{"compound": "CuPt₃", "space_group": "No. 65", "method": "r2SCAN meta-GGA", "magnetic moment [μB per atom]": 0.00}
{"compound": "InBiTe₂", "space_group": "No. 166", "method": "Boltzmann equation in r2SCAN+rVV10", "remark": "without scattering by electrons", "ratio of the best direction's lattice thermal conductivity to the worst's at 300 K by the Boltzmann equation in r2SCAN": 1.16, "lattice thermal conductivity in its worst direction at 300 K by the Boltzmann equation in r2SCAN [W/(m K)]": 1.36, "mean lattice thermal conductivity in r2SCAN with dispersion forces at 300 K [W/(m K)]": 1.5}
{"compound": "CaErTe2", "space_group": "R-3m", "method": "r2SCAN meta-GGA", "plasma energy in r2SCAN [eV]": 4.14, "resistivity at 300 K of a square wire 8 nm wide in r2SCAN [μΩ cm]": 50.8, "phonon-limited resistivity at 77 K by Ziman's formula in r2SCAN [μΩ cm]": 6.72, "Drude lifetime of the electrons at 300 K in r2SCAN [fs]": 9.0, "rise of the phonon-limited resistivity with temperature at 300 K in r2SCAN [% per K]": 0.344, "ratio of the highest to the lowest resistivity by direction in r2SCAN": 1.44}
{"compound": "Mg3ZnSe4", "space_group": "I-42m", "system": "temperature: 300, grain: 20", "method": "r2SCAN meta-GGA", "lattice thermal conductivity along c at 300 K by the Boltzmann equation in r2SCAN [W/(m K)]": 14.52}
{"compound": "Ag₅Mg₃", "space_group": "No. 65", "method": "r2SCAN meta-GGA", "formation energy [eV per atom]": -0.16}
{"compound": "Sr₆FeC₂N₇", "space_group": "No. 18", "method": "r2SCAN with the gap of HSE06, with independent particles", "film's extinction coefficient k at 248 nm": 0.83, "film's refractive index n at 248 nm": 2.11}
{"compound": "Y₆Se₂S₃", "space_group": "No. 166", "method": "r2SCAN+rVV10", "formation energy [eV per atom]": -2.00}
{"compound": "Mg₄TeSe₃", "space_group": "No. 160", "method": "r2SCAN+rVV10", "lattice thermal conductivity along a at 300 K by the Boltzmann equation in r2SCAN [W/(m K)]": 13.59, "lattice thermal conductivity along b at 300 K by the Boltzmann equation in r2SCAN [W/(m K)]": 13.59, "lattice thermal conductivity along c at 300 K by the Boltzmann equation in r2SCAN [W/(m K)]": 8.36, "free path beyond which half of the heat is carried at 300 K by the Boltzmann equation in r2SCAN [nm]": 66.1, "mean lattice thermal conductivity with one isotope of each element at 300 K by the Boltzmann equation in r2SCAN [W/(m K)]": 12.69, "share of the heat-carrying phonons' scattering that is by four-phonon collisions at 300 K by the Boltzmann equation in r2SCAN [%]": 16.0}